With HSE06 (relaxed in HSE06), we obtain for the O-site N dopant in amorphous InGaZnO (In/Ga/Zn = 2/1/2) (at an O site originally bonded to Ga at 1.94 Å, Zn at 1.98 Å, Zn at 1.99 Å, In at 2.22 Å) (remark: a learned potential made the glass; not checked against measurements, and a related check on crystals missed; one site in one model; includes a lasting rearrangement of the glass) an effective correlation energy U of -0.42 eV.
With HISS, we obtain for an interstitial C defect in the near-interface region of a SiO2/4H-SiC(11-20) stack (6.4 Å into the 4H-SiC from interface 1, bonded to 1 C + 2 Si at charge +2, bonded to 1 C + 3 Si at charge -2) (remark: one site in one model; the same calculation in HSE06 missed its lab check) a Hubbard U of the defect level, U_eff, with q = +1 as the middle charge state of 0.78 eV, a Hubbard U of the defect level, U_eff, with q = 0 as the middle charge state of 1.11 eV and a Hubbard U of the defect level, U_eff, with q = -1 as the middle charge state of 0.31 eV.
Calculations on interstitial O in amorphous Ga-Zn oxide (Ga:Zn = 5:1) (at a site where it rests at charge 0 as a peroxide ion, with O bonded to Ga at 2.00 Å, Zn at 2.32 Å, and O bonded to Ga at 1.89 Å, Ga at 1.93 Å) with HSE06 (remark: a learned potential made the glass; not checked against measurements, and a related check on crystals missed; a single hole may be bound too weakly; one site in one model) yield an effective correlation energy U of -1.16 eV.
With r²SCAN, we obtain for nitrogen substituting for oxygen in amorphous InGaZnO4 (at an O site originally bonded to Ga at 1.92 Å, Zn at 2.00 Å, Ga at 2.11 Å, In at 2.25 Å) (remark: a learned potential made the glass; not checked against measurements, and a related check on crystals missed; a single hole may be bound too weakly; one site in one model) an effective correlation energy U of 0.06 eV.
Calculations on the N_O defect in a-In-Ga-O (In/Ga = 1/2) (at an O site originally bonded to Ga at 1.87 Å, Ga at 1.88 Å, Ga at 2.04 Å) with HISS (remark: a learned potential made the glass; not checked against measurements, and a related check on crystals missed; a single hole may be bound too weakly; one site in one model) yield an effective correlation energy U of 0.10 eV.
With HISS, we obtain for O vacancy near the amorphous SiO2/amorphous InGaZnO4 interface (1.2 Å into the amorphous InGaZnO4 from interface 2, at a site bonded to 3 In) (remark: one site in one model; includes a wider rearrangement of the stack; not converged with the cell's size; a lower structure may be missing; the same calculation in HSE06 missed its lab check) a Hubbard U of the defect level, U_eff, with q = +1 as the middle charge state of -0.79 eV.
With HSE06 (relaxed in HSE06), we obtain for an interstitial O2 molecule in amorphous In-Ga-Zn oxide (In:Ga:Zn = 1:3:6) (at a site beside a void where it rests at charge 0 as a triplet O2 molecule, with O bonded to Zn at 2.43 Å, and O bonded to no metal) (remark: a learned potential made the glass; not checked against measurements, and a related check on crystals missed; one site in one model) an effective correlation energy U of 0.63 eV.
Calculations on the O-site N dopant in amorphous InGaZnO (In/Ga/Zn = 10/1/1) (at an O site originally bonded to Zn at 1.97 Å, In at 2.13 Å, Ga at 2.15 Å, In at 2.21 Å) with HSE06 (relaxed in HSE06) (remark: a learned potential made the glass; not checked against measurements, and a related check on crystals missed; one site in one model) yield an effective correlation energy U of 0.27 eV.